At the DFT (PBE) level, Nb2HfCN2 (I4/mmm) (remark: doubtful: it includes the strain energy of another functional's geometry) shows a formation enthalpy of -1.16 eV atom⁻¹.
According to DFT (PBE), AuCuIn4 (#97) has a formation enthalpy of -0.09 eV atom⁻¹.
At the MS2 level, C2Hf4PbZn (#187) (remark: doubtful: it includes the strain energy of another functional's geometry) shows a formation enthalpy of -0.63 eV atom⁻¹.
According to rev-vdW-DF2, InB2N3 (P3m1) has a formation enthalpy of -0.09 eV atom⁻¹.
According to PET-MAD-S 1.6 (machine-learned potential), AgF2Li (#8) has a formation enthalpy of -2.13 eV atom⁻¹.
According to DFT-LDA, Hf2O8TaW (#65) has a formation enthalpy of -3.17 eV atom⁻¹.
At the DFT (PBE) level, Pb3Be3S2Se4 (P4mm) shows a formation enthalpy of -0.26 eV atom⁻¹.
At the DFT (PBE) level, Ga3Mg2Mn (#63) shows a formation enthalpy of -0.17 eV atom⁻¹.